First-principles data

[r2SCAN] amorphous In-Zn-O with In:Zn = 1:5, Zn atom (bonded to 4 O and 1 H; to 4 O without the defect; 1.81 Å from the defect) at interstitial H (charge -1; as H on metal; nearest metals In at 1.8 Å, Zn at 1.8 Å, Zn at 2.8 Å, Zn at 2.9 Å and Zn at 3.0 Å) (remark: such values missed their lab check; a learned potential made the glass; usually not the lowest form at this charge; the sign means little, as η is near 1): ⁶⁷Zn quadrupolar coupling constant C_Q = -22.6 MHz, quadrupolar asymmetry parameter ηQ = 0.95
[HSE06 on r²SCAN geometries] amorphous In-Zn-O with In:Zn = 1:2, Zn atom (bonded to 4 O at 1.90 to 2.05 Å), defect-free, melt-quenched sample 3 (remark: such values missed their lab check; a learned potential made the glass): ⁶⁷Zn quadrupolar coupling constant C_Q = 21.3 MHz